DFT results

When a Te atom occupying an I lattice site (site 3 of 4) in triclinic HgI2Cl (space group P1, triclinic) (substitution level 1/16) is calculated with rVV10, the substitution energy is 1.35 eV. When an In atom occupying a Ge lattice site (site 2 of 2) in rhombohedral Sn2Ge4Te7 (space group R-3m, rhombohedral) (substitution level 1/16) is calculated with r2SCAN+rVV10, the substitution energy is -0.77 eV. When a Si atom occupying a P lattice site in rhombohedral GaIn3PSb3 (space group R3m, rhombohedral) (substitution level 1/4) is calculated with DFT-HSE06 (remark: doubtful: it includes the strain energy of another functional's geometry), the substitution energy is 1.34 eV. We ran AM05 on In substituting for Y (17-fold site) in YSi3 (space group I4/mmm) (1 in 8) (remark: doubtful: it includes the strain energy of another functional's geometry) and found that its substitution energy is 3.13 eV. We ran DFT-HSE06 on a Sn atom occupying a Zr lattice site (3-fold site) in trigonal MoZrCN (space group P3, trigonal) (substitution level 1/9) (remark: doubtful: it includes the strain energy of another functional's geometry) and found that its substitution energy is 3.09 eV. We ran mBEEF on an As atom occupying a Te lattice site (next to 3 Cd and 1 Hg) in monoclinic magnesium cadmium mercury telluride MgCdHg3Te5 (space group Cm, monoclinic) (substitution level 1/15) (remark: doubtful: it includes the strain energy of another functional's geometry) and found that its substitution energy is 1.33 eV. We ran DFT-PBEsol on a vanadium atom occupying a Hf lattice site in cubic intermetallic HfIrCuAl (space group F-43m, cubic) (substitution level 1/8) and found that its substitution energy is 0.89 eV. We ran DFT-r2SCAN on a P atom occupying a Se lattice site (site 2 of 2) in monoclinic ordered In2S1.5Se1.5 (space group C2, monoclinic) (substitution level 1/9) and found that its substitution energy is 2.13 eV. When a Te atom occupying an As lattice site (6-fold site) in monoclinic tungsten arsenide WAs2 (space group C2/m, monoclinic) (substitution level 1/24) is calculated with LAK (remark: doubtful: it includes the strain energy of another functional's geometry), the substitution energy is 1.57 eV. When a Mo atom occupying a W lattice site in hexagonal manganese tungsten nitride MnWN2 (space group P63/mmc, hexagonal) (substitution level 1/8) is calculated with DFT-HSE06 (remark: doubtful: it includes the strain energy of another functional's geometry), the substitution energy is 0.14 eV. When a Hf atom occupying a Ga lattice site in tetragonal gallium telluride Ga2Te5 (space group I4/m, tetragonal) (substitution level 1/8) is calculated with PET-MAD-S 1.6 (machine-learned potential), the substitution energy is -0.42 eV. We ran DFT-r2SCAN on a Bi atom occupying a Sc lattice site in cubic scandium carbide Sc4C3 (space group I-43d, cubic) (substitution level 1/16) and found that its substitution energy is 4.36 eV. We ran DFT-r2SCAN on a Zn atom occupying an Al lattice site (site 2 of 3) in orthorhombic Al3In2P3As2 (space group Imm2, orthorhombic) (substitution level 1/15) and found that its substitution energy is 1.52 eV. We ran AM05 on In substituting for Y in YSi2 (space group P6/mmm) (1 in 8) (remark: doubtful: it includes the strain energy of another functional's geometry) and found that its substitution energy is 3.57 eV. When a W atom occupying a Ti lattice site in tetragonal Al2Cu2Pd2TiZr (space group P-4m2, tetragonal) (substitution level 1/4) is calculated with r2SCAN+SOC (remark: doubtful: it includes the strain energy of another functional's geometry), the substitution energy is 2.38 eV. When Re substituting for Zn in stannite Cu2ZnGeS4 (space group I-42m) (1 in 5) is calculated with DFT-HSE06 (remark: doubtful: it includes the strain energy of another functional's geometry), the substitution energy is 4.36 eV.